Simulation summary

| Compound | Space group | Theory | Result |
|---|---|---|---|
| LaNi2NO5 | P-1 | r2SCAN+U | energy of formation -1.69 eV per atom |
| CaNiN2 | Pm | DFT (r2SCAN) | net moment 0.00 μB per atom |